DFT results

[N12-SX] AlInTe₃(010) slab [Cc, no. 9], 12.9 Å thin film: calculated energy gap = 1.42 eV
[DFT-LDA] AlHg₂AgS₄(100) slab [I-42m, no. 121], 14.4 Å thin film: calculated energy gap = 0.86 eV